Crystal  Space group  Case  Functional  Remark  E_vac − E_VBM [eV]
Fr2AsOF5  I4mm  (100) surface, 9.5 Å film  HISS  -  7.7
imiterite (Ag2HgS2)  P21/c  (100) surface, 11.6 Å film  HSEsol  -  6.2
MgCd2Cl6  -  neutral Cl vacancy (next to 3 Cd) in a sheet, 27-atom cell  r2SCAN+D4  doubtful  5.6
ZrS2 (zirconium disulfide)  -  free-standing 2D crystal  GAM  -  6.6
monoclinic Mg6S5Se  C2/m, #12  (010) slab, 16.6 Å film  SCAN+rVV10  -  5.2
monoclinic Bi5Sb7  Cm, #8  (010) slab, 13.2 Å film  PBEsol+D3(BJ)  doubtful: the cells may differ in a second way, such as a distortion that only some of them made, so their differences needn't come from the stated change  4.3
michenerite (BiPdTe)  -  (001) slab, 6.6 Å film  vdW-DF3-opt1  -  4.7
BrHHfS  -  Hf-site In in a sheet, 1 in 9  HSEsol  doubtful  6.9
rhombohedral F8MgNi3  R-3m, #166  free-standing 2D crystal, 1 layer  rev-vdW-DF2  -  7.4
MgC2  P42/mnm  (100) surface, 3.9 Å film  hybrid DFT (HSE06)  -  7.6
monoclinic BGaInP3  Cm, #8  (010) slab, 9.1 Å film  MS1  -  5.5
monoclinic ordered In0.6Ga0.4As  C2, #5  (100) slab, 18.7 Å film  r2SCAN+D3(BJ)  -  4.6
SrSbS2I  P21/m  (110) surface, 16.8 Å film  hybrid DFT (HSE06)  -  6.4
rhombohedral Hg2MgTe4Zn  R3m, #160  (11-20) slab, 9.0 Å film  DFT-PBEsol  -  5.2
rhombohedral CsS2Yb  R-3m, #166  (11-20) slab, 4.0 Å film  SCAN+rVV10  4f levels left out  5.2
trigonal Br6Cs2MnSr  P-3m1, #164  (10-10) slab, 6.7 Å film  DFT-PBEsol  -  4.7